First-principles data

With PBE0-D3(BJ)//ωB97X-D3(BJ), we obtain for the reactant complex of the gas-phase ligand exchange NbCl5 + SiH(CH3)3 → NbHCl4 + SiCl(CH3)3 (singlet) (remark: not checked against measurements) a ΔH_298 with respect to the isolated reactants of -46.4 kJ/mol.
Calculations on an intermediate of the gas-phase addition Ta((CH3)3CN)(N(CH3)2)3 + BH3 → TaH(BH2NC(CH3)3)(N(CH3)2)3 (singlet, with both the old and the new bonds) with PBE0-D3(BJ)//ωB97X-D3(BJ) (remark: not checked against measurements) yield a ΔH_298 with respect to the isolated reactants of -182.8 kJ/mol.
Calculations on the RhCl₂···HCl product complex formed by gas-phase abstraction from RhCl₃ by atomic hydrogen (spin multiplicity 2) with ωB97M-V//ωB97X-D3(BJ) (remark: not checked against measurements; a ground state's spin is unsure) yield a ΔH_298 with respect to the isolated reactants of -266.0 kJ/mol.
Calculations on the reactant complex of the gas-phase silylation IrCl3 + SiH4 → Ir(SiH3)Cl2 + HCl (triplet) with ωB97M-V//ωB97X-D3(BJ) (remark: not checked against measurements; strong spin-orbit coupling is left out) yield a ΔH_298 with respect to the isolated reactants of -98.2 kJ/mol.